Computed values

ordered Hf0.75Zr0.25N [Pmmm]; GGA-PBEsol; near-Fermi-level density of states (DOS, window half-width ≈ 0.4 eV) 0.296 states/eV per atom; VRH shear modulus G 172.7 GPa; E_VRH 431.3 GPa; Hill-averaged Poisson ratio 0.249
TaWMoSi6 [Fmm2], neutral Si vacancy (next to 1 Mo, 5 Si, 3 Ta and 1 W), 27-atom cell; WC (remark: doubtful: the average over energy may be far from the value at the Fermi level itself, and can even change the other way); near-Fermi-level density of states (DOS, window half-width ≈ 0.4 eV) 0.369 states/eV per atom
Ni8CO [P4/mmm]; GGA-PBEsol (remark: doubtful); near-Fermi-level density of states (DOS, window half-width ≈ 0.4 eV) 1.284 states/eV per atom; DOS spin polarization near E_F -40.88 %
Ti2LiO4 [I4_1/amd], neutral O vacancy (V(O)), supercell of 28 atoms; r²SCAN; near-Fermi-level density of states (DOS, window half-width ≈ 0.4 eV) 0.365 states/eV per atom
NbWSi4 [Cmmm], neutral Nb vacancy, 36-atom cell; GGA-PBEsol; near-Fermi-level density of states (DOS, window half-width ≈ 0.4 eV) 0.295 states/eV per atom
ordered W0.5Mo0.5C [Pmm2], neutral C vacancy (V(C)) (next to 4 Mo and 2 W), supercell of 32 atoms; GGA-PBEsol (remark: doubtful); near-Fermi-level density of states (DOS, window half-width ≈ 0.4 eV) 0.265 states/eV per atom
ordered Hf0.5Zr0.5W0.5Mo1.5 [R3m], neutral Mo on the Hf site (Mo(Hf)), supercell of 24 atoms; r²SCAN; near-Fermi-level density of states (DOS, window half-width ≈ 0.4 eV) 0.546 states/eV per atom
ordered CdS0.75Te0.25 [R-3m], substitutional Ga impurity at the Cd site (Ga(Cd)) (next to 6 S), 1/16 substitution; r²SCAN; near-Fermi-level density of states (DOS, window half-width ≈ 0.4 eV) 0.115 states/eV per atom
YCI, two-dimensional crystal; rSCAN; near-Fermi-level density of states (DOS, window half-width ≈ 0.4 eV) 0.236 states/eV per atom
dinickel boride [I4/mcm]; GGA-PBE; near-Fermi-level density of states (DOS, window half-width ≈ 0.4 eV) 0.634 states/eV per atom
In5CuSe8 [F-43m], neutral Cu on the Se site (Cu(Se)) (next to 1 Cu and 3 In), supercell of 28 atoms; GGA-PBEsol; near-Fermi-level density of states (DOS, window half-width ≈ 0.4 eV) 0.191 states/eV per atom
TaP [P-6m2], Te substituting for P, under -1.2% of biaxial strain in the (0001) plane, 5.56% Te; GGA-PBE (remark: doubtful: the k-mesh, or the interpolation on it, may be too coarse); near-Fermi-level density of states (DOS, window half-width ≈ 0.4 eV) 0.168 states/eV per atom
Ti2CSn MAX phase [P63/mmc], Nb substituting for Ti, under +1.6% of biaxial strain in the (0001) plane (on the ordered crystal's own axes), 1 in 16; r²SCAN; near-Fermi-level density of states (DOS, window half-width ≈ 0.4 eV) 0.489 states/eV per atom
TaNb2ZrSi8 [C222], neutral Nb vacancy (V(Nb)), supercell of 36 atoms; GGA-PBE; near-Fermi-level density of states (DOS, window half-width ≈ 0.4 eV) 0.303 states/eV per atom
delta′-dititanium nitride, substitutional O impurity at the N site (O(N)), 1/10 substitution; GGA-PBEsol; near-Fermi-level density of states (DOS, window half-width ≈ 0.4 eV) 0.476 states/eV per atom
MgAl [Pmma]; LDA; near-Fermi-level density of states (DOS, window half-width ≈ 0.4 eV) 0.408 states/eV per atom